Computed values

formula, space group, system, method, remark, result
HgZnCuBSe₄, "I4̄, no. 82", -, HSE06, -, calculated lowest direct bandgap 1.294 eV; directionally averaged hole effective mass (harmonic mean) 0.278 m_e
Ag₃Al₅ intermetallic, "Pmm2, no. 25", -, GGA-PBEsol, -, bulk modulus B0 99 GPa
PB₃O₆, "C2, no. 5", -, LDA, -, heat of formation -2.43 eV/atom
InAl2PBi2, P3m1, -, r²SCAN, without LO-TO splitting, highest-frequency Γ mode without LO–TO splitting 324 cm⁻¹
CdGa₄Bi₄O (cadmium gallium bismuth oxide), "R3m, no. 160", -, MACE-MPA-0 (machine-learned potential), without LO-TO splitting, highest-frequency Γ mode without LO–TO splitting 545 cm⁻¹
RbCs₅Cl₂Br₄, "C2/m, no. 12", -, vdW-DF2, -, volume 47.2 Å³/atom
BeCN₂, "I4̄m2, no. 119", "+4.5% biaxial strain in the (001) plane, other dimensions held", r²SCAN, -, strain energy 23.14 meV atom⁻¹; mean in-plane stress σ∥ (positive = tensile) 8.382 GPa
Sc₂AgGa₃ intermetallic, "Pmm2, no. 25", at 4 GPa, HSE06, -, calculated VBM–CBM gap 0.00 eV
molybdenum monocarbide, "Cmcm, no. 63", at 8 GPa, GGA-PBEsol, -, N(E) within ~0.2 eV of EF 0.467 states/eV per atom; average vF 6.062 10⁵ m/s
ZnAu₂SiS₄, "Pmn2₁, no. 31", -, r²SCAN, -, volume 21.1 Å³/atom
Ru3Cu, Pmmm, -, r²SCAN, -, lowest optical phonon frequency at Γ (imaginary shown as negative) 129.4 cm⁻¹; dimensionless electron–phonon coupling λel-ph 0.848; electron mean free path λ (300 K) 2.782 nm
TeSe₃O, "P1, no. 1", -, HSE06, -, heat of formation -0.18 eV/atom
SrZrSb (strontium zirconium antimonide), "I4/mmm, no. 139", -, r²SCAN, without LO-TO splitting, highest-frequency Γ mode without LO–TO splitting 196 cm⁻¹
Zn₂STe, "R3m, no. 160", -, Stillinger-Weber (force field), -, volume 24.1 Å³/atom
K₃ZnF₆ (potassium zinc fluoride), "P1̄, no. 2", -, GGA-PBEsol, without LO-TO splitting, highest-frequency Γ mode without LO–TO splitting 439 cm⁻¹
ZnCdSSe, "P6₃mc, no. 186", -, PET-MAD-S 1.6 (machine-learned potential), -, heat of formation -0.86 eV/atom
NbNi₅ intermetallic, "Cmmm, no. 65", -, r2SCAN+rVV10, -, heat of formation -0.15 eV/atom
Nb₂RuCu intermetallic, "P4/mmm, no. 123", -, HSE06, -, elastic stiffness coefficient c13 193.0 GPa; elastic stiffness coefficient c33 292.8 GPa; elastic stiffness coefficient c44 113.1 GPa; Voigt-Reuss-Hill Poisson ratio ν_VRH 0.367; aggregate compressional wave velocity VP 5.554 km/s; polycrystalline shear wave velocity 2.549 km/s
FeGa, Pm-3m, on the lattice of FeAl, HSE06, -, calculated VBM–CBM gap 0.00 eV
ZrTi₂AgN (zirconium titanium silver nitride), "P4/mmm, no. 123", -1% uniaxial strain along [110], HSE06, -, volume 15.1 Å³/atom
GaInSSe, "Pmn2₁, no. 31", -, PET-MAD-S 1.6 (machine-learned potential), doubtful: it relaxed to a cell whose proportions differ from the given one's by over 8%, heat of formation -0.65 eV/atom
Na6AsPS8, Pm, -, GGA-PBEsol, -, heat of formation -0.79 eV/atom
NaLi₂YSb₂ (sodium lithium yttrium antimonide), "P3̄m1, no. 164", -, SCAN, doubtful: the gap is so narrow that the bands may be crossed or inverted, calculated VBM–CBM gap 0.13 eV
LaAlSn₂ intermetallic, "P3̄m1, no. 164", -, HSE06, -, N(E) within ~0.2 eV of EF 0.327 states/eV per atom
Sc₃In₂GaN₆ (scandium indium gallium nitride), "P3m1, no. 156", -, r2SCAN+D3(BJ), -, electron band mass 0.22 m_e
Ba₂MgAu intermetallic, "Amm2, no. 38", -, r2SCAN+SOC, -, heat of formation -0.40 eV/atom
CrGeS₂, "R3̄m, no. 166", -, r²SCAN, not the ground state, heat of formation -0.53 eV/atom
Sn₄AuCuMg₂Ba₄, "Imm2, no. 44", -, r²SCAN, -, volume 33.3 Å³/atom
RhAsSe, P213, -, HISS, -, volume 17.3 Å³/atom
molybdenum dinitride, "P6̄m2, no. 187", at 5 GPa, r²SCAN, -, (V − V0)/V0 -1.437 %
Ga₃InAs₂SbP, "Pm, no. 6", -, GGA-PBEsol, -, Hill-averaged shear modulus GH 34.15 GPa; aggregate Young's modulus Y (VRH) 86.46 GPa; highest Gamma-point phonon wavenumber of the calculated cell 317.6 cm⁻¹; ΔH_mix relative to InGa₃As₂Sb₂ (Amm2) and InGa₃As₂P₂ (Amm2) 23.97 meV atom⁻¹; Voigt-Reuss-Hill Poisson ratio ν_VRH 0.266; calculated Vickers hardness (empirical relation) 5.157 GPa
Au₅InAl₄ intermetallic, "P4/mmm, no. 123", -, GGA-PBEsol, -, volume 17.0 Å³/atom